First-principles data

CrB-type VB, +1.2% biaxial strain in the (100) plane / DFT (r2SCAN) / longest B–X distance (X = first-shell neighbor) 1.803 Å / strain along the (100) plane normal -0.606 %
B2 Cd1 O4 [Cccm, #66], +0.8% uniaxial strain along [100] / DFT (r2SCAN) / longest B–X distance (X = first-shell neighbor) 1.504 Å / avg. transverse strain εT -0.133 %